DFT-r2SCAN run on Mn₄BaRaP₄ [P4/mmm, no. 123] finished: volume per atom = 22 Å3/atom